With r2SCAN with HSE06 band edges, we obtain for As on In's site in InAlP2 (P-4m2) (with the pure elements as reservoirs) (remark: not checked against measurements) a defect formation energy E^f for a mid-gap Fermi level of 2.33 eV and a lowest-formation-energy charge state at midgap of 0.00 e.